First-principles data

* unsupported 6-cation-layer Hf0.5Zr0.5O2 (001) slab cleaved from the monoclinic P21/c phase, Hf and Zr in alternate planes, 2×1 cell, bare, doped with 1 Ge for Hf per 53 Å² cell, dopants in the second cation layer at the face with the lower vacuum level before doping: r2SCAN on r2SCAN+rVV10 geometries (remark: the same calculation in r2SCAN+rVV10 missed its lab check) E_seg(Ge) vs. slab center, negative means segregation is favored -0.093 eV per Ge